Calculated properties

Formula  Space group  System  Method  Remark  Result
CHC(O)CCHCO adsorbed on Ir(100)  -  -  rev-vdW-DF2  -  shortest bond from adsorbate C to surface Ir 2.03 Å; C-H bond length within the adsorbate 1.10 Å; longest C-C bond length within the adsorbate 1.51 Å; C-O bond length within the adsorbate 1.22 Å
supported In_2 cluster on NH2- and NH-covered β-Si3N4(10-10) (4.5 and 4.5 per nm², respectively)  -  lowest-energy isomer identified, without surface reaction  r²SCAN+rVV10  this method missed its lab check  binding energy per atom against isolated adatoms (positive if bound) 0.40 eV; energy to detach one atom as an isolated adatom 0.81 eV; binding energy per atom against free atoms (positive if bound) 1.29 eV
α-cristobalite SiO2(101) with 4.9 Q³ silanols/nm²  -  surface O atom (bonded to H and Si, and to Mg of the adsorbate; level with the adsorbate-free surface's top heavy atom; one of 2 alike) beside the adsorbed product of the step O-Mg(C5H5)* + O3 → O-Mg(C5H5O3)* (earlier: MgCp2 binds at O-H and loses Cp as CpH), surface concentration Γ = 0.61 nm⁻²  r²SCAN ΔSCF on r²SCAN+rVV10 geometries  its lab check passed, but had no case like this; the product may have lower forms  core-level O 1s binding energy (from the vacuum level of the adsorbate-free surface, calibrated to one measured line) 539.09 eV; core-level O 1s binding-energy shift (relative to the substrate's own line) 1.12 eV; initial-state part of the O 1s shift (relative to the substrate's own line) 0.69 eV; final-state (screening) part of the O 1s shift (relative to the substrate's own line) 0.43 eV
clean copper (111) surface  -  ordered monolayer of the carboxylic acid C8H8O2 (R-COOH → RCOO* + ½ H2, R = benzyl)  optB88-vdW on rev-vdW-DF2 geometries  this kind of calculation missed its lab check  packing density with the lowest energy per molecule (out of 3.64, 4.55 and 5.21) 4.55 molecules/nm²
diffusion of the Ni vacancy along the coincidence interface of Si-terminated NiSi2(111) with O-terminated α-quartz SiO2(0001)  -  7:4 surface unit cells, twist angle 19.1°, in-plane strain in SiO2 of 2.4% and 2.4%  r2SCAN  this method missed its lab check; an idealized interface; may depend on the cell's width  segregation energy from the same defect in bulk NiSi2 (negative if bound) -1.84 eV
V_O near the SiO2/Si0.5Ge0.5(001) interface, Si0.5Ge0.5 strained to Si  -  5.7 Å into the amorphous SiO2 from interface 1, total charge 0, reaction: Si-Si + HF → Si-F + H-Si  r²SCAN + harmonic transition-state theory  one path at one site in one model; the reactants have a lower arrangement; only H's modes are counted; no tunnelling; not checked against measurements  kinetic isotope effect on the forward rate, hydrogen over deuterium (at 125 °C) 4.0; kinetic isotope effect on the forward rate, hydrogen over deuterium (at 400 °C) 2.4
the reaction Al(CH3)3* → Al(CH3)2* + CH3* on Mo(110) precovered with 5.3 I per nm²  -  1.12 nm² cell  rev-vdW-DF2  getting through the layer probably has a higher barrier; DFT didn't follow the whole path  Al-C distance in the transition state (breaking bond) 2.25 Å; magnitude of the transition state's imaginary frequency (rigid slab) 95 cm-1; net Bader charge on the adsorbate in the transition state -0.20 e; zero-point correction to the forward barrier -0.01 eV
H2SO5 oxidation of the Si–H bond of the Si model cluster Si(SiH3)F2–H in water  -  stepwise oxidation mechanism, with 3 additional explicit waters, etchant as a preformed complex at 1 M  r²SCAN-D4/SMD//B3LYP-D4  this method missed its lab check; the change with temperature is unreliable  log10 of the Eyring rate per bond in s⁻¹ (80 °C, 1 mol/L of preassociated etchant) 3.3; log10 of the Eyring rate per bond in s⁻¹ (130 °C, 1 mol/L of preassociated etchant) 3.3
wurtzite AlN  P63mc  Hf–Zn defect pair (Hf_Al–Zn_Al), charge +1, spin 1/2, about Cs symmetry, nucleus: Al with 4 N at 1.87 to 1.90 Å, 1.9 Å from the atom with the most spin, mean of 2 alike  PBEsol on HSE06 geometries  the isotropic part lacks core polarization  isotropic ²⁷Al hyperfine coupling a -15.3 MHz; axial ²⁷Al hyperfine coupling b (A∥ = a + 2b) 0.54 MHz
bond-breaking step CH3OH* → CH3O* + hydrogen adatom on ruthenium (0001) with a preadsorbed CO density of 9.8 nm⁻²  -  simulation cell of 1.02 nm² in the surface plane  harmonic transition-state theory on RPBE//rev-vdW-DF2  the barrier may be too high, as the path starts above the reactants' lowest state; any barrier to entering the layer is left out  log10 of the reaction probability per collision from the gas (300 °C, if the layer doesn't block it) -13.8
OH-terminated m-ZrO2(-111) (4.5 bridging OH nm⁻²)  -  surface Zr atom (bonded to 7 O, and to F of the adsorbate; 1.2 Å below the adsorbate-free surface's top heavy atom) beside intact adsorbed hexafluorobutadiene, surface concentration Γ = 0.75 nm⁻²  r²SCAN ΔSCF on r²SCAN+rVV10 geometries  its lab check passed, but had no case like this; its calibration, in a metal, may not carry over; less sure for a transition metal in a compound  core-level Zr 3d5/2 binding energy (from the vacuum level of the adsorbate-free surface, calibrated to one measured line) 186.69 eV
amorphous InGaZnO_x (In/Ga/Zn molar ratio 1/3/6)  -  metal atom (of those within 4 Å) whose 1s level changes most at an O vacancy (charge +2)  LAK ΔSCF on r²SCAN geometries  not checked against measurements; a learned potential made the glass; some sites aren't minima in HSE06; some sites include a lasting rearrangement of the glass  scatter (1σ) of the core-level Zn 2p binding-energy shift (over 24 sites where that is Zn) 0.43 eV
a-In-Ga-O (cation ratio In:Ga = 2:1)  -  In atom (bonded to 6 O at 2.09 to 2.41 Å), no defects, quench #4  r2SCAN  such values missed their lab check, which had only other elements; a learned potential made the glass  quadrupole coupling C_Q of ¹¹⁵In -213 MHz; field-gradient asymmetry η 0.74
reaction Co(tmeda)Cl* + Al(C2H5)3Cl* → Co(tmeda)(C2H5)Cl* + Al(C2H5)2Cl* on Al/Co-terminated CoAl(110)  -  tmeda: tetramethylethylenediamine  harmonic transition-state theory on optB88-vdW//rev-vdW-DF2  the same calculation in rev-vdW-DF2 missed its lab check on barriers; the program warned about an electronic state; only an estimate, as no saddle converged  log10 of the forward rate constant in s⁻¹ (200 °C, per site at unit coverages) -7.4; log10 of the forward rate constant in s⁻¹ (300 °C, per site at unit coverages) -3.9; log10 of the forward rate constant in s⁻¹ (400 °C, per site at unit coverages) -1.4; log10 of the backward rate constant in s⁻¹ (300 °C, per site at unit coverages) -2.7
Si2CN4  Aea2  interstitial Fe  HSE06  a lower state may be missing; less sure for a partly filled d or f shell; a charge may not be stable; the carriers may be the host's own; the host's gap may be too narrow; this method missed its lab check  transition level above valence band (-2/-3) 5.62 eV; transition level below conduction band (-2/-3) 0.16 eV
4H-SiC  -  Be–Cl defect pair (Be_Si–Cl_C), minimum-energy configuration at every charge state  DD-r²SCAN  its two charges lie on unlike sites or axes; not checked against measurements  transition level above valence band (+1/0) 2.62 eV; pressure coefficient of the transition level's height above the valence band (+1/0) 8 meV/GPa; pressure coefficient of the transition level's depth below the conduction band (+1/0) -5 meV/GPa